First-principles data

When a (101)-oriented C16 CuAl₂ surface (7.6 Å film) is calculated with LDA (remark: doubtful: it includes the strain energy of another functional's geometry), the surface energy is 1.36 J/m2.